{"compound": "α-cristobalite SiO₂(101) with 4.9 × 10¹⁴ Si-CH₃ cm⁻²", "system": "etch step (*O)3Si(CH3) + HF(g) + H2O(g) → (*O)2SiF(CH3) + *OH + H2O(g) (HF breaking the Si-O back bond, with H2O as the proton's relay), simulation cell of 1.63 nm²", "method": "RPBE//r2SCAN+rVV10", "remark": "not checked against measurements", "energy change on co-adsorbing the two unreacted molecules (negative means bound) [eV]": -0.18, "ΣE(isolated products) − ΣE(isolated reactants) [eV]": 1.20, "rxn energy (sep. reactants → sep. products, best site found) [eV]": -0.05, "energy of the adsorbed products relative to the separated reactants [eV]": 1.35}
{"compound": "clean (1̄11)-oriented monoclinic HfO₂ surface", "system": "N atom (in C8H24N4Ta; bonded to 2 C and Ta; N-C 1.45 to 1.46 Å, N-Ta 2.02 Å) of the adsorbed product of the step Ta(NMe2)5 → Ta(NMe2)4* + NMe2*, adsorbed at an areal density of 0.76/nm²", "method": "HSE06 ΔSCF on r2SCAN+rVV10 geometries", "remark": "not checked against measurements; the product may have lower forms", "N 1s core-level shift vs. N bonded to 2 C and Ta in gas-phase Ta(NMe2)5, averaged over 5 such atoms [eV]": 0.37}